monoclinic HfO2 (P21/c), Nb on Hf's site next to a vacancy of O, charge +2, spin 1/2, on the O site with 3 Hf at a mean 2.08 Å, about C1 symmetry, nucleus: Nb with 6 O at 1.92 to 2.24 Å, part of the defect and with the most spin
functional: PBEsol on HSE06 geometries
remark: transition-metal guests' couplings missed their lab check; the orbital term is left out, and may be large
axial part (A∥ − A_iso)/2 of the niobium-93 hyperfine tensor: 52.2 MHz